First-principles data

Q: What does HSE06 on r2SCAN geometries give for an O atom (neighbours Ga at 1.89 Å (which has 4 O), In at 2.06 Å (5 O), In at 2.07 Å (5 O); 2.47 Å from the defect) at interstitial H (charge -1; as H on metal; nearest metals Ga at 1.8 Å, Zn at 1.8 Å, Zn at 2.0 Å, Ga at 2.7 Å and In at 3.5 Å) in amorphous InGaZnO4 (cooled at 270 K/ps) (remark: such values missed their lab check; a learned potential made the glass; usually not the lowest form at this charge)?
A: The quadrupole coupling C_Q of ¹⁷O is 6.47 MHz and the field-gradient asymmetry η is 0.25.